{"compound": "Cd₂Zn₃Hg₃S₂Te₆", "space_group": "C2, No. 5", "method": "TPSSh", "remark": "doubtful: it includes the strain energy of another functional's geometry", "mixing energy relative to CdHg₃STe₃ and CdZn₃STe₃ in the Pmm2 structure [meV per atom]": 1.368}